Computed values

IrAlYO6 (P-31c, No. 163)
functional: r²SCAN
remark: without LO-TO splitting
highest-frequency Γ mode without LO–TO splitting: 756 cm⁻¹